Simulation summary

| formula | space group | theory | calculated smallest direct gap [eV] |
|---|---|---|---|
| CuNO₃ | R3̄c | evGW0@PBEsol | 1.887 |